Simulation summary

[r²SCAN] amorphous InGaZnO4 quenched at 270 K/ps, 14 O atoms (those within 4 Å of the defect) at an O vacancy (charge +2; the missing O was bonded to 3 In; nearest metals In at 2.3 Å, In at 2.5 Å, In at 2.7 Å, In at 3.2 Å and Ga at 3.5 Å) (remark: not checked against measurements; a learned potential made the glass; without the cell's charged background, about 0.2 eV higher per unit of positive charge): mean initial-state O 1s binding-energy shift (relative to the same atoms without the defect) = -0.10 eV